First-principles data

tetragonal B₂Hf₂W (No. 127), in the Ta₂WB₂ lattice; HISS+SOC; DOS near EF (about ±0.2 eV) 0.327 states/eV per atom
monoclinic Al₂GaInN₃P (No. 6); r²SCAN; DOS near EF (about ±0.2 eV) 0.032 states/eV per atom